rev-vdW-DF2 gives R-stacked bilayer MoS2 sliding from the AbA BcB to the AbA CaC configuration (biaxially strained by -1%, stacking written from the bottom layer up, anion sites capitalized) (remark: the same calculation in r2SCAN+rVV10 missed its lab check; sensitive to the choice of valence shells) a width of a shear domain wall in the Frenkel–Kontorova model of 3.99 nm.
optB86b-vdW gives an antiparallel HfS2 bilayer undergoing an interlayer translation from the AbC AcB to the AbC BaC registry (biaxially strained by -2%, stacking written from the bottom layer up, anion sites capitalized) (remark: the same calculation in r2SCAN+rVV10 missed its lab check; sensitive to the choice of valence shells) a width of a shear domain wall in the Frenkel–Kontorova model of 4.89 nm.
rev-vdW-DF2 predicts that an antiparallel bilayer of ZrSe2 sliding from AbC AcB to AbC BaC stacking (at -2% biaxial strain, sites lettered from the bottom, anions in capitals) (remark: the same calculation in r2SCAN+rVV10 missed its lab check; rough, as the gap is nearly or fully closed; sensitive to the choice of valence shells) has a width of a shear domain wall in the Frenkel–Kontorova model of 4.40 nm.
rev-vdW-DF2 predicts that a parallel BN bilayer along the Ab Bc → Ab Ca sliding path (biaxially strained by +1%, stacking written from the bottom layer up, anion sites capitalized) (remark: the same calculation in r2SCAN+rVV10 missed its lab check; sensitive to the choice of valence shells) has a width of a shear domain wall in the Frenkel–Kontorova model of 6.83 nm.
LDA predicts that a bilayer of MoSSe (Se-Mo-S from the bottom) on MoSSe (S-Mo-Se from the bottom) sliding from AbA BcB to AbA CaC stacking (sites lettered from the bottom, anions in capitals) (remark: the same calculation in r2SCAN+rVV10 missed its lab check) has a width of a shear domain wall in the Frenkel–Kontorova model of 3.74 nm.
rev-vdW-DF2 gives R-stacked bilayer WS2 sliding from the AbA BcB to the AbA CaC configuration (at 2 GPa vertical pressure, sites listed from the bottom up, capitals for anions) (remark: the same calculation in r2SCAN+rVV10 missed its lab check; sensitive to the choice of valence shells) a width of a shear domain wall in the Frenkel–Kontorova model of 3.16 nm.
rev-vdW-DF2 predicts that an antiparallel HfSe2 bilayer undergoing an interlayer translation from the AbC AcB to the AbC BaC registry (at 8 GPa vertical pressure, sites listed from the bottom up, capitals for anions) (remark: the same calculation in r2SCAN+rVV10 missed its lab check; sensitive to the choice of valence shells) has a width of a shear domain wall in the Frenkel–Kontorova model of 2.07 nm.